Calculations on the (110) surface of MgTaNi2 in P4/mmm (8.7 Å film) with DFT (PBEsol) yield a calculated bandgap of 0.0 eV.

Calculations on La$_6$PS$_5$(010) in C2/m (6.2 Å thick) with DFT (r2SCAN) (remark: doubtful) yield an electronic DOS in a window of about ±0.2 eV centered on the Fermi energy of 0.400 states/eV per atom.

With SCAN+rVV10, we obtain for Nb$_3$B$_2$ in P4/mbm an electronic DOS in a window of about ±0.4 eV centered on the Fermi energy of 0.295 states/eV per atom.

Calculations on Fe$_2$CoPt(100) in I$\bar{4}$m2 (5.4 Å thick) with hybrid DFT (HSE06) (remark: doubtful: the cells may be in different spin or electronic states, so their differences needn't come from the stated change) yield a total magnetic moment per atom of 2.3 μB/atom.

With DFT (LDA), we obtain for Ru$_3$Co$_2$Al$_5$ in P2/m an electronic DOS in a window of about ±0.4 eV centered on the Fermi energy of 0.705 states/eV per atom.

Calculations on arsenic incorporated on the copper sublattice in L12 PdCu$_3$ in Pm$\bar{3}$m (16.7% As doping) with DFT (r2SCAN) yield an electronic DOS in a window of about ±0.4 eV centered on the Fermi energy of 0.350 states/eV per atom.

With PET-OMat-S (machine-learned potential), we obtain for GeC in P42/mnm a volume per atom of 13 Å³ per atom.

Calculations on Cu$_2$HgSiS$_4$ in I$\bar{4}$2m with MGGAC yield an orientationally averaged effective hole mass (harmonic average) of 0.665 m_e.

Calculations on ordered AlAs$_{0.25}$Sb$_{0.75}$ in P3m1 with DFT (PBEsol) yield a volume per atom of 28 Å³ per atom.

With DFT (r2SCAN), we obtain for aluminum incorporated on the platinum sublattice in L12 PtNi$_3$ in Pm$\bar{3}$m (substitution level 1/8) a lattice parameter a of 3.615 Å, a mean dopant-site bond length (CN = 12) of 2.532 Å and a relative change in volume per atom of -0.656 %.

With DFT (r2SCAN), we obtain for magnesium incorporated on the sodium sublattice in NaInGe in F$\bar{4}$3m (substitution level 1/8) a lattice parameter a of 6.619 Å, a mean dopant-site bond length (CN = 4) of 2.768 Å and a relative change in volume per atom of 0.823 %.

Calculations on a neutral lanthanum vacancy in La$_2$AgCu$_3$As$_4$ in P$\bar{4}$m2 (supercell size: 30 atoms) with hybrid DFT (HSE06) yield an electronic DOS in a window of about ±0.4 eV centered on the Fermi energy of 0.207 states/eV per atom.

With DFT (PBEsol), we obtain for a neutral magnesium vacancy in Ca$_5$Mg in P$\bar{6}$2m (supercell size: 36 atoms) an electronic DOS in a window of about ±0.4 eV centered on the Fermi energy of 1.182 states/eV per atom.

Calculations on MnFeAl$_2$(100) in I$\bar{4}$m2 (3.6 Å thick) with HISS (remark: doubtful: it includes the strain energy of another functional's geometry) yield a surface energy σ of 2.0 J/m².

With DFT (r2SCAN), we obtain for CrSnO$_4$(100) in I$\bar{4}$m2 (7.6 Å thick) a maximum spin magnetic moment on a single atom of 1.790 Bohr magnetons.

Calculations on a neutral niobium antisite on the tellurium site in Nb$_3$Te$_2$ in I4/mmm (supercell size: 25 atoms) with sX-LDA yield an electronic DOS in a window of about ±0.4 eV centered on the Fermi energy of 0.554 states/eV per atom.

With optB88-vdW, we obtain for Sr$_2$AsPF$_2$ in Pm an electronic DOS in a window of about ±0.4 eV centered on the Fermi energy of 0.159 states/eV per atom.

With DFT (r2SCAN), we obtain for Sc$_3$Ru$_2$Ir(10$\bar{1}$0) in P$\bar{3}$m1 (3.9 Å thick) a vacuum work function of 2.6 eV.

Calculations on a neutral Ge interstitial in Ca2Ir3PdGe4 in P-4m2 (30-atom cell, from the pure elements) with PET-MAD-S 1.6 (machine-learned potential) yield a defect formation enthalpy ΔH$_f$ of 2.2 eV.

With hybrid DFT (HSE06), we obtain for W$_5$AlN$_6$ in P3m1 an electronic DOS in a window of about ±0.4 eV centered on the Fermi energy of 0.454 states/eV per atom.

With PET-OMAD-S (machine-learned potential), we obtain for a neutral zinc self-interstitial in BaSrZn$_2$SiSn in P3m1 (24-atom supercell, referenced to the pure elements) a defect formation enthalpy ΔH$_f$ of 0.5 eV.

With DFT (r2SCAN), we obtain for SrMg$_3$C$_8$ in Cm (remark: doubtful: the cell and its end members may not have kept one structure) a mixing enthalpy with respect to C2/m MgC$_2$ and C2/m SrC$_2$ of 69.01 meV/atom.

Calculations on Cu4C4N4SeS3 in Cm with DFT (PBEsol) yield a volume per atom of 17 Å³ per atom.

With rVV10, we obtain for a neutral selenium self-interstitial in Sn$_5$Se$_4$ in P2$_1$/c (supercell size: 36 atoms) a calculated E$_{LUMO}$ − E$_{HOMO}$ of 0.000 eV.

With optB88-vdW, we obtain for Sn$_3$Si$_6$C(010) in Imm2 (3.9 Å thick) an E$_{vac}$ − E$_{CBM}$ of 4.7 eV.

Calculations on neutral interstitial nitrogen in Ba$_2$S in P4/nmm (24-atom supercell, Ba-rich conditions) with rev-vdW-DF2 (remark: doubtful: it includes the strain energy of another functional's geometry) yield a defect formation enthalpy ΔH$_f$ of -1.4 eV.

With DFT (r2SCAN), we obtain for monoclinic Pb2SnHgTe4 in P2/m an electronic DOS in a window of about ±0.4 eV centered on the Fermi energy of 0.270 states/eV per atom.

With DFT (PBEsol), we obtain for GdMnSb$_2$O$_8$ in P2 a mean interatomic distance between gadolinium and its 6 nearest neighbouring atoms of 2.270 Å and a mean interatomic distance between manganese and its 6 nearest neighbouring atoms of 2.079 Å.

With DFT (r2SCAN), we obtain for monoclinic InVO$_4$ in C2/m an E$_{form}$ of -2.3 eV per atom.

With hybrid DFT (HSE06), we obtain for CdAlInO$_4$ in Imma a crystal density of 6.261 g/cm^3, an average distance from each atom to its closest neighbor of 2.001 Å, a lattice parameter a of 6.015 Å, a lattice parameter b of 6.348 Å, a unit cell dimension c of 8.841 Å and a mean interatomic distance between indium and its 6 nearest neighbouring atoms of 2.156 Å.

With r²SCAN+SOC, we obtain for a neutral lanthanum vacancy in LaScPd$_2$ in P4/mmm (32-atom supercell, referenced to the pure elements) a defect formation enthalpy ΔH$_f$ of 0.7 eV.

Calculations on In2Ga2AlSb5 in I-4m2 with hybrid DFT (HSE06) yield a volume per atom of 31 Å³ per atom.